First-principles data

compound  symmetry  system  method  result  observed
tungsten(IV) selenide  -  sheet, biaxially strained in plane by +0.5%  DFT-PBEsol  lowest optical phonon at the zone centre (negative if imaginary) 174.1 cm⁻¹  -
w-aluminium nitride  -  -  DFT-PBEsol  lowest optical phonon at the zone centre (negative if imaginary) 235.6 cm⁻¹; mean electronic relative permittivity 4.532; long-wavelength refractive index (mean over directions) 2.129; birefringence (extraordinary less ordinary index) 0.051  electronic permittivity = 4.6, refractive index = 2.2
zinc telluride  F4̄3m  under biaxial strain of +0.8% in the (001) plane  PBE+D3(BJ)  lowest optical phonon at the zone centre (negative if imaginary) 192.1 cm⁻¹  -
Sc₂Ru₃Co₃C₂  P4̄m2  -  PET-OMat-S (machine-learned potential)  lowest optical phonon at the zone centre (negative if imaginary) 107.5 cm⁻¹  -
NbP  I41md  -  DFT (LDA)  lowest optical phonon at the zone centre (negative if imaginary) 188.3 cm⁻¹  -
CdHg2SeTe2  P3m1  +1.8% shear strain between [1-100] and [11-20]  PET-OMAD-S+D3(BJ) (machine-learned potential)  lowest optical phonon at the zone centre (negative if imaginary) 11.94 cm⁻¹  -
MnBi2Te4  -  sheet  DFT-r2SCAN  lowest optical phonon at the zone centre (negative if imaginary) 24.99 cm⁻¹  -
Zr₃HfO₈  P4̄m2  under biaxial strain of +1.5% in the (001) plane  MACE-MPA-0 (machine-learned potential)  lowest optical phonon at the zone centre (negative if imaginary) -60.93 cm⁻¹  -
marcasite-type ruthenium diarsenide  -  under uniaxial strain of -1.5% in the [010] direction  DFT-r2SCAN  lowest optical phonon at the zone centre (negative if imaginary) 134.4 cm⁻¹  -
Lu₂NbVO₈  I4̄  -  SevenNet-0 (machine-learned potential)  lowest optical phonon at the zone centre (negative if imaginary) 94.85 cm⁻¹  -
Mo₂Se₃Te  P3m1  under biaxial strain of +2.4% in the (0001) plane  PBE+D3(BJ)  lowest optical phonon at the zone centre (negative if imaginary) 29.71 cm⁻¹  -
Li2CuSn  F-43m  -  PET-OMat-S (machine-learned potential)  lowest optical phonon at the zone centre (negative if imaginary) 134.6 cm⁻¹  -